Computed values

CdMn<sub>2</sub>Te<sub>3</sub> (P3m1)
functional: MACE-MPA-0 (machine-learned potential)
remark: without LO-TO splitting
highest-frequency Γ mode without LO–TO splitting: 152 cm^-1

HfTiMoS6, sheet, on the lattice of HfSnMoS6
functional: DFT (PBEsol)
electronic density of states near the Fermi level (within about 0.2 eV): 0.454 states/eV per atom
spin polarization near the Fermi level: 95.02 %
max. atomic spin moment m<sub>s</sub>: 1.342 μB

MgCdZn2O4 (Cm), -1.5% uniaxial strain along [010]
functional: DFT (PBEsol)
total energy per atom referenced to zero strain: 0.906 meV per atom
applied uniaxial stress (σ > 0 for tension): -1.501 GPa

Mn<sub>2</sub>Fe<sub>2</sub>PtNi<sub>5</sub> (P4mm), -0.5% [001] uniaxial strain
functional: r2SCAN+rVV10
volume per atom: 11.9 Å³ per atom